DFT results

bare Rh(111) surface, ordered monolayer of the carboxylic acid C9H18O2 (R-COOH → RCOO* + ½ H2, R = octyl), 4.6 molecules per nm², 2 per cell by optB88-vdW on rev-vdW-DF2 geometries (remark: not checked against measurements; noisy by about 0.05 eV) => work function of the uncoated surface 5.46 eV
bare Ir(111) surface, ordered monolayer of the sulfonic acid C4H10O3S (R-SO3H → RSO3* + ½ H2, R = butyl), 4.49 molecules per nm², 2 per cell by BEEF-vdW on rev-vdW-DF2 geometries (remark: not checked against measurements) => work function of the uncoated surface 5.72 eV
bare Al(111) surface, ordered monolayer of the phosphonic acid C12H27O3P (R-PO(OH)2 → RPO3* + H2, R = dodecyl), 3.63 molecules per nm², 1 per cell by rev-vdW-DF2 (remark: not checked against measurements) => work function of the uncoated surface 4.27 eV
clean tetragonal W<sub>2</sub>N(001) with the β-Mo<sub>2</sub>N structure, ordered monolayer of the carboxylic acid C19H38O2 (R-COOH → RCOO* + ½ H2, R = octadecyl), 5.46 molecules per nm², 1 per cell by optB88-vdW on rev-vdW-DF2 geometries (remark: not checked against measurements; noisy by about 0.05 eV) => work function of the uncoated surface 4.23 eV
bare Ni(111) surface, ordered monolayer of the carboxylic acid C9H18O2 (R-COOH → RCOO* + ½ H2, R = octyl), 3.85 molecules per nm², 1 per cell by optB88-vdW on rev-vdW-DF2 geometries (remark: not checked against measurements; noisy by about 0.05 eV) => work function of the uncoated surface 5.39 eV
bare Ti(0001) surface, ordered monolayer of the thiol C10H5F17S (R-SH → RS* + ½ H2, R = 1H,1H,2H,2H-perfluorodecyl), 2.69 molecules per nm², 1 per cell by optB88-vdW on rev-vdW-DF2 geometries (remark: not checked against measurements; r2SCAN+rVV10's magnetism here may be an artefact; noisy by about 0.05 eV) => work function of the uncoated surface 4.58 eV
clean TiC(100) surface, ordered monolayer of the carboxylic acid C7H6O2 (R-COOH → RCOO* + ½ H2, R = phenyl), 3.57 molecules per nm², 1 per cell by optB88-vdW on rev-vdW-DF2 geometries (remark: not checked against measurements; noisy by about 0.05 eV) => work function of the uncoated surface 4.70 eV
bare Pd(111) surface, ordered monolayer of the carboxylic acid C7H6O2 (R-COOH → RCOO* + ½ H2, R = phenyl), 3.81 molecules per nm², 2 per cell by optB88-vdW on rev-vdW-DF2 geometries (remark: not checked against measurements; r2SCAN+rVV10's magnetism here may be an artefact; noisy by about 0.05 eV) => work function of the uncoated surface 5.58 eV
bare Au(111) surface, ordered monolayer of the sulfonic acid C12H26O3S (R-SO3H → RSO3* + ½ H2, R = dodecyl), 4.58 molecules per nm², 1 per cell by optB88-vdW on rev-vdW-DF2 geometries (remark: not checked against measurements; noisy by about 0.05 eV; without the herringbone reconstruction) => work function of the uncoated surface 5.46 eV
bare θ-TaN(0001), ending in Ta, ordered monolayer of the phosphonic acid C6H7O3P (R-PO(OH)2 → RPO3H* + ½ H2, R = phenyl), 3.36 molecules per nm², 1 per cell by BEEF-vdW on rev-vdW-DF2 geometries (remark: not checked against measurements) => work function of the uncoated surface 5.25 eV